DFT results

a collision-limit estimate on ωB97M-V//PBE0-D3(BJ) gives the gas-phase reaction SiH3(CH2SiMe3) → SiH3 + CH2SiMe3 (remark: not checked against measurements) a log10 of the upper-bound first-order rate constant (s⁻¹) in the high-pressure limit at 200 °C of -22.1, a log10 of the upper-bound first-order rate constant (s⁻¹) in the high-pressure limit at 300 °C of -14.9 and a log10 of the upper-bound first-order rate constant (s⁻¹) in the high-pressure limit at 400 °C of -9.8.
PBE0-D3(BJ)/SMD//B3LYP-D4 predicts that the cleavage of the Ge–H bond in GeH3-H by aqueous HF (1 M etchant, +3 explicit H2O, direct reaction, no adduct formed) (remark: this method missed its lab check; the change with temperature is unreliable; ωB97M-V's barriers for Ge and SiGe are far above those from measured etch rates) has a decadic logarithm of the Eyring–Polanyi rate per bond in s⁻¹ at 80 °C with etchant at 1 mol dm⁻³ of -8.4.
HSE06-D3(BJ)//r2SCAN+rVV10 gives the reaction Ge (adatom) + Si (top layer) → Ge (top layer) + Si (adatom) (an adatom's exchange into the top layer) on clean Si(001)-(2×1) under −1.5% biaxial strain (2.29 nm² surface cell) (remark: not checked against measurements; a bare dimer is flat rather than buckled in some state; a spin crossing wasn't calculated; its electronic state is in doubt) an E_act of 1.40 eV and a ΔE‡_rev of 1.11 eV.
r2SCAN+rVV10 gives Zr(NEtMe)4 adsorbed on hydroxylated hexagonal La2O3(0001), with 10.0 OH per nm² (associative (non-dissociative) adsorption at 0.83 nm⁻²) (remark: not checked against measurements; one of several forms of this termination; the surface is metastable, as it has a lower form; a bond of the surface opens) an adsorption energy E_ads (negative = exothermic) of -1.96 eV.
optB88-vdW//rev-vdW-DF2 gives the reaction Al(N(CH3)2)(Me-amd)* → Al(Me-amd)* + N(CH3)2* on Al/Co-terminated CoAl(110) (Me-amd: N,N'-dimethylacetamidinate) (remark: this method puts whole depositions too far uphill) a reaction energy at infinite separation of the adsorbed species of 0.38 eV.
r2SCAN predicts that an O atom (bonded to 2 In and 1 Zn; 2.73 Å from the defect) at an O vacancy holding two H (charge +2; as one H on metal and a hydroxyl; the missing O was bonded to 2 In and 2 Zn; nearest metals In at 2.0 Å, Zn at 2.2 Å, In at 2.4 Å, Zn at 2.7 Å and Zn at 3.1 Å) in amorphous In-Ga-Zn oxide (In:Ga:Zn = 3:1:1) (remark: such values missed their lab check; a learned potential made the glass) has an oxygen-17 quadrupolar coupling C_Q of -3.04 MHz and a quadrupolar asymmetry parameter η_Q of 0.86.
CCSD(T)//ωB97X-D3(BJ) predicts that the dissociative (e,2e) reaction of gas-phase GeH3I leading to neutral GeH3 and the I⁺ ion (remark: not checked against measurements) has a thermochemical reaction threshold ΔE(0 K) of 13.04 eV.
r2SCAN-D4//ωB97X-D3(BJ) predicts that the gas-phase dissociation Hf(MeCp)Me(OMe) → Hf(MeCp)Me + OCH3 (remark: not checked against measurements) has a D_0 of 5.22 eV.
PBEsol on rescaled r2SCAN geometries gives a freestanding NW (wire axis ∥ [100], D = 0.47 nm) of RuSi (Pm-3m) (modeled as a periodic Ru2Si2 cell of 4 atoms) a N(E_F) of 1.15 states/(eV atom).
ωB97M-V//ωB97X-D3(BJ) predicts that gaseous SnHCl3 (name: trichlorohydridotin) (remark: not checked against measurements) has a vertical ionisation energy (VIE) of 11.89 eV, an adiabatic ionisation potential (AIP) of 10.96 eV, a vertical electron affinity of 0.36 eV, an adiabatic electron affinity (AEA) of 1.85 eV and a vertical detachment energy (VDE) of the anion of 3.25 eV.
rev-vdW-DF2 gives Si2Cl6* → SiCl2SiCl3* + Cl* on Si-precovered Ni/Si-terminated NiSi(111) (2.6 Si/nm²) (surface cell area 1.16 nm²) a Si-Cl bond length in the transition state (breaking bond) of 2.19 Å, a ν‡ (magnitude of the imaginary frequency, fixed slab) of 45 cm^-1, a net Bader charge of the adsorbate at the transition state of -0.38 e and a ZPE difference between transition state and initial state of -0.03 eV.
transition-state theory on r2SCAN+rVV10 gives the reaction O-H* + HfCp(OMe)3 → O-Hf(OMe)3* + CpH (HfCp(OMe)3 = (cyclopentadienyl)trimethoxohafnium) on Cu2O(100) with 5.6 bridging OH per 100 Å² (model for the native oxide on copper) (1.43 nm² supercell, gas pressure 10 Pa) (remark: this method missed its lab check on sticking probabilities; with estimated vibrations) a common logarithm of the net per-site reaction rate in s⁻¹ at 150 °C, competition from other reactions ignored of 1.3, a common logarithm of the net per-site reaction rate in s⁻¹ at 250 °C, competition from other reactions ignored of 0.2, a common logarithm of the net per-site reaction rate in s⁻¹ at 350 °C, competition from other reactions ignored of -0.5 and a common logarithm of the net per-site reaction rate in s⁻¹ at 450 °C, competition from other reactions ignored of -1.0.
r2SCAN predicts that an O atom (bonded to 2 In and 1 Ga; 2.39 Å from the defect) at interstitial H (charge -1; as H on metal; nearest metals Ga at 1.6 Å, Ga at 2.0 Å, In at 2.6 Å, Zn at 3.5 Å and Zn at 3.5 Å) in a-InGaZnO4 model prepared by cooling at 270 K/ps (remark: such values missed their lab check; a learned potential made the glass; usually not the lowest form at this charge) has an oxygen-17 quadrupolar coupling C_Q of 5.76 MHz and a quadrupolar asymmetry parameter η_Q of 0.41.
RPBE//rev-vdW-DF2 gives the reaction 6 Al(CH3CH(CH2)CH3)3(g) + Ti(N(CH3)2)2Cl2(g) → TiAl2(s) + 2 Al(CH3CH(CH2)CH3)2(N(CH3)2)(g) + 2 Al(CH3CH(CH2)CH3)2Cl(g) + 5 CH3CH(CH3)CH3(g) + 5 CH3C(CH2)CH3(g) (remark: this method missed its lab check, putting depositions too far uphill) an E_elec(products) − E_elec(reactants) of -2.53 eV, a Gibbs reaction energy at 200 °C, all gases at 1 bar each of -7.73 eV, a Gibbs reaction energy at 300 °C, all gases at 1 bar each of -8.76 eV and a Gibbs reaction energy at 400 °C, all gases at 1 bar each of -9.77 eV.
r2SCAN gives 4H-SiC:As (P63mc, [As] = 3.0×10²¹ cm⁻³, 6.25% of Si sites) (r2SCAN cell dimensions of the dopant-free crystal, periodic neutral dopants, k site 4-fold coordinated by C, local point group 3m, spin-orbit effects excluded) (remark: not checked against measurements; another form is close in energy, and other methods may prefer it) a folding-corrected band slope dE/dk at the Fermi surface relative to the undoped band's of 0.98, a spectral weight of the unfolded band at the Fermi surface of 85 %, a relative As weight in the band's Fermi-surface states of 18 % and a replaced-atom character of the undoped band at the Fermi surface of 4.5 %.
r2SCAN+rVV10 gives MoO2Cl2 adsorbed on a full inhibitor layer of butyltrihydroxysilane (bound by Si(nBu)(OH)3 + NH2* → SiC4H11O3* + NH3; 3.4 per nm²) on amorphous Si3N4 with 4.3 NH2 and 4.3 NH per nm² (1.16 nm² cell) (remark: one patch of a glass that a learned potential made; the slab has a lower form) a closest Cl···H contact, Cl of the molecule to H of an inhibitor of 2.44 Å, a closest Mo···O contact, Mo of the molecule to O of an inhibitor of 2.25 Å, a vertical position of the precursor's Mo atom relative to the topmost non-hydrogen atom of the unperturbed layer, positive above of -1.9 Å and a net QTAIM (Bader) charge of the adsorbed species of -0.08 e.
B2GP-PLYP-D3(BJ)//ωB97X-D3(BJ) predicts that the gas-phase dissociation SiH2F(NsBu2) → SiHF(NsBu2) + H (remark: not checked against measurements) has a D_0 of 3.95 eV.
r2SCAN gives a vacancy of O in β-Ga2O3 (C2/m) (on the O site with 3 Ga neighbours at a mean 1.87 Å, net spin 1 μB at charge +1 and 0 μB at charge 0, in a metastable form at charge +1) (remark: one charge is never the lowest (negative U); the host also self-traps holes; from an extrapolated curve; such barriers missed their lab check, and real ones can be far lower) a classical h⁺ capture barrier (CCD curve crossing, q_initial = 0) of 0.00 eV.
r2SCAN+rVV10 predicts that an unsupported (101) nanosheet comprising 8 cationic layers of orthorhombic Pca21-ZrO2 (substitutional N (positive side) and F (negative side) on O sites, 1 of each per 37 Å², polar c-axis) (remark: not checked against measurements) has a relative polar displacement (film center/bulk, along P_bulk) of 93 %, a mid-film cation–anion polar displacement (in-plane magnitude) of 0.177 Å and a relative cation–anion displacement at the centre of the film (positive for cations shifted towards the positive surface) of 0.205 Å.
PBE0-D3(BJ)//ωB97X-D3(BJ) predicts that the ionizing electron–Rh(SiH3)(CO)3 collision in the gas phase that yields the Rh(SiH3)(CO)2 cation, a neutral CO fragment and 2 free electrons (remark: not checked against measurements) has a thermochemical reaction threshold ΔE(0 K) of 9.34 eV.
optB88-vdW//rev-vdW-DF2 predicts that the reaction Ru(tmm)(CO)3* + O* → Ru(CH2C(CH)CH2)(CO)3* + OH* on Ru(0001) (tmm: trimethylenemethane) (remark: the same calculation in rev-vdW-DF2 missed its lab check) has an activation energy relative to the separately adsorbed reactants of 1.60 eV.
rev-vdW-DF2 gives C in place of one Si atom 0.4 Å below the Si-terminated TaSi2(10-12) surface (C relaxes off the site) (remark: this method missed its lab check on pure metals) a ΔE for host + CH4(g) → host with C in place of one Si + 2 H2(g) + Si(s) of 3.20 eV and an impurity segregation energy, E(this site) − E(same site type 4.2 Å deep) of -0.89 eV.
ωB97X-D3(BJ) predicts that gaseous RuBr4 (name: ruthenium tetrabromide) has a zero point energy (ZPE) of 0.099 eV, a smallest harmonic wavenumber of 63 cm^-1 and a highest vibrational frequency in the harmonic approximation of 341 cm^-1.
optB88-vdW on rev-vdW-DF2 geometries predicts that an ordered monolayer of the sulfonic acid C4H10O3S (R-SO3H → RSO3* + ½ H2, R = butyl) on pristine (110) facet of Mo (remark: this kind of calculation missed its lab check) has a surface density that minimises the energy per adsorbed molecule (3.58, 4.09 and 4.77 compared) of 4.77 molecules/nm².
r2SCAN+rVV10 gives tetragonal (P42/nmc) Hf0.5Zr0.5O2:Dy with Dy at a cation-site fraction of 6.25% and compensating V_O at an O-site fraction of 1.56% (zero pressure, one Hf15Zr15Dy2O63 SQS) an effective CN of O of 3.4 and a mean bond length at O sites of 2.159 Å.
r2SCAN+rVV10 gives the etch step (*O)Si(OH)3 + H2O(g) → *OH + Si(OH)4(g) (H2O breaking the last Si-O back bond, with a neighbouring group of the surface as the proton's relay; once the site has reacted with 1 H2O) on a-SiO2 with 4.1 OH/nm² (one Si at the site coordinated before the step to O at 1.61, 1.62, 1.63 and 1.64 Å, 1.45 nm² simulation cell) (remark: this method missed its lab check on barriers; one patch of a glass that a learned potential made; one site of one small amorphous model; the surface is metastable, as it has a lower form) an activation energy from the adsorbed state of 1.24 eV, a transition state energy with respect to the separated reactants of 0.60 eV, an activation energy of the reverse reaction, measured from the adsorbed products of 1.08 eV and an E_a,overall (largest rise from any state to a later one, incl. desorption) of 1.49 eV.
r2SCAN gives O in an interstitial site at the commensurate NiAl(110)/3C-SiC(111) interface with Si termination on the SiC side (solute coverage 1 atom per 1.16 nm², 10:14 coincidence cell, 10.9° rotation, SiC strained 1.4% and -0.6%) (remark: not checked against measurements; an idealized interface, with no sites tried inside the SiC) a ground-state-site segregation energy from an interstitial site in bulk NiAl (negative if energetically favourable) of -3.39 eV.
r2SCAN with HSE06 band edges predicts that a beryllium substitutional on germanium in GeSi3 (P-4m2) (alloy with an ordered atomic arrangement) (remark: a further charge may be stable; this method missed its lab check) has a highest stable charge state of 0.00 e and a lowest charge state that is stable of -2 e.
rev-vdW-DF2 on r2SCAN+rVV10 geometries predicts that K adatom on a free-standing GaSe monolayer containing a single top-layer Se vacancy (remark: the same calculation in r2SCAN+rVV10 missed its lab check) has a depth of the deepest binding site below the free-atom energy (positive if bound) of 1.98 eV and an energy of the most strongly bound site measured from the adatom state on the pristine sheet of -0.72 eV.
scalar-relativistic LDA gives the Cs + Pt system (two neutral atoms in free space) (lowest unrestricted SCF solution located) (remark: unlike r2SCAN's) a N↑ − N↓ at 0.4 Å separation of 1.
PBEsol gives polar orthorhombic (Pca21) HfO2 with Gd on 3.12% of the cation sites and Ta on 3.12% of the cation sites (stress-free, one quasi-random Hf30GdTaO64 cell, single domain, axis 1 the long one and 3 along the polarization as counted from fluorite) (remark: not checked against measurements) a piezoelectric coefficient e33 of -1.38 C/m², a piezoelectric coefficient e31 of -1.63 C/m², a piezoelectric coefficient e32 of -1.42 C/m², a piezoelectric coefficient e15 of -0.23 C/m² and a piezoelectric coefficient e24 of 0.70 C/m².
r2SCAN+rVV10//rev-vdW-DF2 predicts that the reaction WO2F* → WO2* + F* on Si-terminated tetragonal WSi2(112) (remark: the same calculation in rev-vdW-DF2 missed its lab check) has a transition-state energy relative to the adsorbed reactant of 0.62 eV.